DFT results

We ran HSE06+D3 on BiAuS2 in Pnma and found that its net magnetic moment is 0.00 μB per atom.